With r2SCAN meta-GGA, we obtain for Rh4NiCu5 (space group P3m1) (+0.5% biaxial strain parallel to (0001)) a net magnetic moment of 0.1 μB/atom.
With DFT (PBEsol), we obtain for InF3 (space group R-3c) (-0.75% biaxial strain parallel to (0001)) a lowest optical phonon at the zone centre (negative if imaginary) of 111.5 cm⁻¹, a mean electronic relative permittivity of 2.357, a long-wavelength refractive index (mean over directions) of 1.535 and a birefringence (extraordinary less ordinary index) of 0.019. In experiments on unstrained InF3 (R-3c), the refractive index is 1.453 (at 589 nm).
Calculations on Co3PtCu2 (space group Amm2) with HSE06 hybrid DFT yield a density of states within about 0.2 eV of the Fermi level of 0.295 states/eV per atom, a spin polarisation near the Fermi level of -39.34 % and a largest spin moment on one atom of 2.243 μB.
With MACE-MPA-0 (machine-learned potential), we obtain for IrGe2 (space group Fm-3m) a formation energy of -0.2 eV/atom.
Calculations on Pd8HgGe2 (space group C2/m) with r2SCAN meta-GGA yield a mean distance from the Hg site to its 12 nearest neighbours of 2.945 Å.
With HSE06 hybrid DFT, we obtain for rutile SnO2 (space group P4_2/mnm) a calculated smallest direct gap of 2.792 eV. In experiments on it, the band gap is 3.5 eV (n-type electrode).
Calculations on TiW3S4Se4 (space group P3m1) with MACE-MPA-0 (machine-learned potential) (remark: doubtful: it includes the strain energy of another functional's geometry) yield a formation energy of -0.7 eV/atom.
With vdW-DF-cx, we obtain for SrMg6Al2 (space group P4/mmm) (remark: doubtful) a density of states within about 0.2 eV of the Fermi level of 0.388 states/eV per atom.
With DFT (PBEsol), we obtain for CaSrPBr (space group R3m) a shear modulus (Hill average) of 21.08 GPa, a Young's modulus (Hill average) of 52.71 GPa, an elastic constant C11 of 71.40 GPa, an elastic constant C12 of 21.98 GPa and an elastic constant C13 of 20.56 GPa.
Calculations on UGe3 (space group Pm-3m) with r2SCAN meta-GGA yield a bulk modulus of 117 GPa.
With HSEsol, we obtain for AlCoNiCu (space group Pmmm) (remark: doubtful) a volume of 12 Å³/atom.
Calculations on BiBr3 (space group R-3) with HLE17 yield a calculated smallest direct gap of 3.439 eV.